| Compound | Space group | System | Functional | Strain perpendicular to the (0001) plane [%] |
|---|---|---|---|---|
| hexagonal GdZnTl | P6₃/mmc | -0.8% isotropic strain within the (0001) plane | PBEsol | 0.947 |
| rhombohedral GeSi₉ | R3m | -1.5% isotropic strain within the (0001) plane | LDA | 0.705 |